Calculations on Cl at the O position complexed with Ga at the Zr position in monoclinic ZrO2 (P21/c, monoclinic) (charge -2, on the O site with 3 Zr at 2.05 to 2.16 Å, atom: Cl with 1 Ga at 2.54 Å, 4 Zr at 2.56 to 3.11 Å and 9 O at 2.75 to 3.10 Å, part of the defect) with r2SCAN ΔSCF (remark: such values missed their lab check, which had only other elements) yield a Cl 2p core-level shift with respect to Cl_O in the +1 charge state of -1.27 eV, an initial-state contribution to the Cl 2p core-level shift relative to substitutional Cl on the O site in charge state +1 of -0.99 eV and a final-state screening term in ΔEB(Cl 2p) relative to Cl_O(q = +1) of -0.28 eV.